r2SCAN meta-GGA predicts that CuCr4VS8 (space group Pmma) has a highest magnetic moment on any atom of 2.85 Bohr magnetons, a spontaneous magnetization of 0.66 T and an E(lowest non-FM order) − E(FM) of 15 meV per magnetic atom.
r2SCAN meta-GGA gives Cu2Ru2O5 (space group P-1) a highest magnetic moment on any atom of 1.15 Bohr magnetons, a spontaneous magnetization of 0.09 T, an absolute DOS spin polarization at EF of 4 % and an E(lowest non-FM order) − E(FM) of -37 meV per magnetic atom.
r²SCAN+U predicts that Fe21Ti9O40 (space group P1) has a highest magnetic moment on any atom of 3.95 Bohr magnetons, a spontaneous magnetization of 1.14 T and an E(lowest non-FM order) − E(FM) of -27 meV per magnetic atom.
r²SCAN+U gives Ni2WO6 (space group P-1) a highest magnetic moment on any atom of 1.71 Bohr magnetons, a spontaneous magnetization of 0.00 T and an E(lowest non-FM order) − E(FM) of -49 meV per magnetic atom.
r2SCAN meta-GGA predicts that GdIn3O6 (space group P2/c) (remark: the magnetic order is undecided) has a highest magnetic moment on any atom of 6.84 Bohr magnetons, a spontaneous magnetization of 0.00 T and an E(lowest non-FM order) − E(FM) of -2 meV per magnetic atom.
r²SCAN+U+rVV10 gives Mn7SF12 (space group P1) a highest magnetic moment on any atom of 4.25 Bohr magnetons, a spontaneous magnetization of 0.21 T and an E(lowest non-FM order) − E(FM) of -15 meV per magnetic atom.
r²SCAN+U gives Ni2MoO5 (space group P-1) (remark: the magnetic order is undecided) a highest magnetic moment on any atom of 1.66 Bohr magnetons, a spontaneous magnetization of 0.25 T and an E(lowest non-FM order) − E(FM) of -6 meV per magnetic atom.
HSE06 hybrid DFT gives LiMnF4 (space group P21/c) a highest magnetic moment on any atom of 3.25 Bohr magnetons, a spontaneous magnetization of 0.00 T and an E(lowest non-FM order) − E(FM) of -3 meV per magnetic atom.
r²SCAN+rVV10 predicts that ZnFeAl2Te6 (space group P1) has a highest magnetic moment on any atom of 3.38 Bohr magnetons, a spontaneous magnetization of 0.00 T and an E(lowest non-FM order) − E(FM) of -12 meV per magnetic atom.
r2SCAN meta-GGA predicts that Na5RuO4 (space group C2/m) has a highest magnetic moment on any atom of 1.70 Bohr magnetons, a spontaneous magnetization of 0.00 T and an E(lowest non-FM order) − E(FM) of -4 meV per magnetic atom.
r2SCAN meta-GGA gives NbCrCo2 (space group P4/mmm) a highest magnetic moment on any atom of 2.69 Bohr magnetons, a spontaneous magnetization of 0.00 T, an absolute DOS spin polarization at EF of 0.00 % and an E(lowest non-FM order) − E(FM) of -9 meV per magnetic atom.
r2SCAN meta-GGA gives LaAgRuO4 (space group Pmc2_1) a highest magnetic moment on any atom of 1.39 Bohr magnetons, a spontaneous magnetization of 0.00 T, an absolute DOS spin polarization at EF of 0.00 % and an E(lowest non-FM order) − E(FM) of -90 meV per magnetic atom.
r2SCAN meta-GGA gives Ni2Pd3 (space group R-3m) a highest magnetic moment on any atom of 1.11 Bohr magnetons, a spontaneous magnetization of 0.00 T, an absolute DOS spin polarization at EF of 0.00 % and an E(lowest non-FM order) − E(FM) of -7 meV per magnetic atom.
r2SCAN meta-GGA predicts that Ti2RuO6 (space group P21/c) has a highest magnetic moment on any atom of 0.92 Bohr magnetons, a spontaneous magnetization of 0.00 T, an absolute DOS spin polarization at EF of 0.00 % and an E(lowest non-FM order) − E(FM) of -66 meV per magnetic atom.
r2SCAN meta-GGA predicts that Fe7Co8Sn (space group Pm-3m) has a highest magnetic moment on any atom of 3.14 Bohr magnetons, a spontaneous magnetization of 2.14 T, an absolute DOS spin polarization at EF of 9 % and an E(lowest non-FM order) − E(FM) of 310 meV per magnetic atom.
r²SCAN+rVV10 predicts that ZrW2O7 (space group C2/c) (remark: the magnetic order is undecided) has a highest magnetic moment on any atom of 0.16 Bohr magnetons, a spontaneous magnetization of 0.07 T, an absolute DOS spin polarization at EF of 34 % and an E(lowest non-FM order) − E(FM) of 0.0 meV per magnetic atom.
r2SCAN meta-GGA gives Cr2OsO6 (space group P4_2/mnm) a highest magnetic moment on any atom of 2.19 Bohr magnetons, a spontaneous magnetization of 0.00 T and an E(lowest non-FM order) − E(FM) of -84 meV per magnetic atom.
r2SCAN meta-GGA gives Co2Sn2Ge (space group P-4c2) a highest magnetic moment on any atom of 1.13 Bohr magnetons, a spontaneous magnetization of 0.27 T, an absolute DOS spin polarization at EF of 23 % and an E(lowest non-FM order) − E(FM) of 52 meV per magnetic atom.
DFT (PBEsol) predicts that Ti3MnFe2N (space group Fd-3m) has a highest magnetic moment on any atom of 0.78 Bohr magnetons, a spontaneous magnetization of 0.25 T, an absolute DOS spin polarization at EF of 19 % and an E(lowest non-FM order) − E(FM) of 12 meV per magnetic atom.
r²SCAN+U predicts that Sr4Ni2O7 (space group Cmce) (remark: the magnetic order is undecided) has a highest magnetic moment on any atom of 1.04 Bohr magnetons, a spontaneous magnetization of 0.13 T and an E(lowest non-FM order) − E(FM) of 1 meV per magnetic atom.
r²SCAN+rVV10 gives BaFe2O3(OH)2·9H2O (space group P-1) a highest magnetic moment on any atom of 3.52 Bohr magnetons, a spontaneous magnetization of 0.00 T and an E(lowest non-FM order) − E(FM) of -344 meV per magnetic atom.
r²SCAN+U+rVV10 gives Cs2NaMoCl6 double perovskite (space group Fm-3m) a highest magnetic moment on any atom of 2.15 Bohr magnetons, a spontaneous magnetization of 0.00 T and an E(lowest non-FM order) − E(FM) of -2 meV per magnetic atom.
r²SCAN+U predicts that AlVO(BO3) (space group P21/c) has a highest magnetic moment on any atom of 2.16 Bohr magnetons, a spontaneous magnetization of 0.00 T and an E(lowest non-FM order) − E(FM) of -101 meV per magnetic atom.
r2SCAN meta-GGA predicts that CoZr3S6 (space group Pc) has a highest magnetic moment on any atom of 1.48 Bohr magnetons, a spontaneous magnetization of 0.00 T and an E(lowest non-FM order) − E(FM) of -4 meV per magnetic atom.
HSEsol predicts that HgNi3SbO8 (space group R-3m) (remark: the magnetic order is undecided) has a highest magnetic moment on any atom of 0.85 Bohr magnetons and a spontaneous magnetization of 0.06 T.
r²SCAN+U predicts that Mg3Fe9O16 (space group P2) has a highest magnetic moment on any atom of 3.94 Bohr magnetons, a spontaneous magnetization of 0.16 T and an E(lowest non-FM order) − E(FM) of -213 meV per magnetic atom.
r2SCAN meta-GGA gives WCoBe (space group Cmcm) a highest magnetic moment on any atom of 1.58 Bohr magnetons, a spontaneous magnetization of 0.62 T, an absolute DOS spin polarization at EF of 38 % and an E(lowest non-FM order) − E(FM) of 29 meV per magnetic atom.
r2SCAN meta-GGA gives Sr5CoP4 (space group P21/m) a highest magnetic moment on any atom of 1.87 Bohr magnetons, a spontaneous magnetization of 0.00 T and an E(lowest non-FM order) − E(FM) of -73 meV per magnetic atom.
r²SCAN+U+rVV10 predicts that CoWO4(CO2) (space group Pc) has a highest magnetic moment on any atom of 2.60 Bohr magnetons, a spontaneous magnetization of 0.00 T and an E(lowest non-FM order) − E(FM) of -5 meV per magnetic atom.
r²SCAN+rVV10 predicts that Y2Ni2S5 (space group Pnma) has a highest magnetic moment on any atom of 1.32 Bohr magnetons, a spontaneous magnetization of 0.00 T and an E(lowest non-FM order) − E(FM) of -33 meV per magnetic atom.
r2SCAN meta-GGA predicts that Ca2RuO5 (space group P2_1/c) has a highest magnetic moment on any atom of 0.88 Bohr magnetons, a spontaneous magnetization of 0.00 T and an E(lowest non-FM order) − E(FM) of -8 meV per magnetic atom.
r²SCAN+rVV10 gives NiFeAl2S5 (space group C2) a highest magnetic moment on any atom of 3.39 Bohr magnetons, a spontaneous magnetization of 0.00 T and an E(lowest non-FM order) − E(FM) of -59 meV per magnetic atom.